Li$_5$CuO$_3$ (Cmme)
functional: DD-r²SCANH with spin-orbit coupling
computed E$_g$: 4.5 eV

Nb$_2$Te$_2$I$_3$Cl$_3$ (P-1)
functional: hybrid DFT (HSE06)
computed E$_g$: 1.6 eV

ZrNI (P-3m1)
functional: hybrid DFT (HSE06)
computed E$_g$: 1.5 eV

NaI·2H2O (P-1)
functional: r²SCAN+rVV10
computed E$_g$: 4.3 eV